First-principles data

1. F-43m GaAs containing 6.9×10²⁰ cm⁻³ of Ge_Ga defects (3.12% of Ga sites), periodically doped with neutral impurities, r2SCAN cell parameters from before doping, excluding SOC: r²SCAN (remark: the same calculation in HSE06 missed its lab check) calculated change in the band gap on doping (between the host-like band edges) -0.170 eV
2. diamond (Fd-3m) with N_C defects at a concentration of 1.4×10²¹ cm⁻³ (site fraction 0.781%), without spin-orbit coupling, r2SCAN cell size and shape kept as before doping, periodically spaced neutral dopants, local point group 3m: TASK on r2SCAN geometries (remark: not checked against measurements; other states lie between the host-like edges) calculated change in the band gap on doping (between the host-like band edges) -0.043 eV